{"formula": "ZnPd6Co", "sg": "P4/mmm, no. 123", "xc": "r²SCAN", "site moments (Co) [μB]": 2.31}
{"formula": "WBi2Ba3O9", "sg": "P-3c1, no. 165", "xc": "r2SCAN + SOC", "valence spin splitting [meV]": 0.00, "valence spin splitting coefficient α [eV Å]": 0.00, "conduction spin splitting [meV]": 0.00, "conduction spin splitting coefficient α [eV Å]": 0.00}
{"formula": "Cs2Li2VTe4", "sg": "C222", "xc": "r2SCAN+rVV10", "states at the Fermi level per eV per atom of its element (V 3d)": 0.93, "states at the Fermi level per eV per atom of its element (Te 5s)": 0.001, "states at the Fermi level per eV per atom of its element (Te 5p)": 0.13}
{"formula": "rubidium auride oxide (Rb3AuO)", "sg": "P63/mmc, no. 194", "xc": "r2SCAN+rVV10", "distance to the next valence band [eV]": 0.26}
{"formula": "LiGaTeS", "sg": "Cc", "xc": "r²SCAN", "nearest neighbours (Ga–S) [Å]": 2.31, "nearest neighbours (Li–S) [Å]": 2.45, "nearest neighbours (Ga–Te) [Å]": 2.60}
{"formula": "copper antimony diselenide (CuSbSe2)", "sg": "Pm, no. 6", "xc": "r2SCAN+rVV10", "band centre from the Fermi level (filled shells, Se 4p) [eV]": -3.45}
{"formula": "GaCu6Si", "sg": "P-6m2, no. 187", "xc": "r²SCAN", "states at the Fermi level per eV per atom of its element (Cu 3d)": 0.12, "states at the Fermi level per eV per atom of its element (Ga 4s)": 0.078, "states at the Fermi level per eV per atom of its element (Ga 4p)": 0.53, "states at the Fermi level per eV per atom of its element (Si 3p)": 0.45}
{"formula": "ZrPaBr5", "sg": "P21/m, no. 11", "xc": "r2SCAN+rVV10", "net magnetic moment [μB per atom]": 0.3}